Computed values

Formula, Symmetry, Theory, Result
Mg10AlAs, Amm2, MACE-MPA-0 (machine-learned potential), shear modulus (Hill average) 10.06 GPa; Young's modulus (Hill average) 28.02 GPa
TiNb2TaC4, P2/m, PET-MAD-S 1.6 (machine-learned potential), shear modulus (Hill average) 165.0 GPa; Young's modulus (Hill average) 401.7 GPa; Poisson's ratio (Hill average) 0.217; longitudinal speed of sound in a polycrystal 7.218 km/s; transverse speed of sound in a polycrystal 4.338 km/s; elastic Debye temperature 643.2 K
cadmium indium gallium telluride CdInGaTe4, "P222, #16", MACE-MPA-0 (machine-learned potential), shear modulus (Hill average) 12.78 GPa; Young's modulus (Hill average) 33.08 GPa; Poisson's ratio (Hill average) 0.295; longitudinal speed of sound in a polycrystal 2.859 km/s; transverse speed of sound in a polycrystal 1.542 km/s; elastic Debye temperature 155.7 K
ordered GaP0.8As0.2, "R3m, #160", GFN1-xTB (tight binding), shear modulus (Hill average) 37.33 GPa; Young's modulus (Hill average) 94.33 GPa; elastic constant C11 122.3 GPa; elastic constant C12 42.69 GPa; elastic constant C13 34.40 GPa; elastic constant C33 130.6 GPa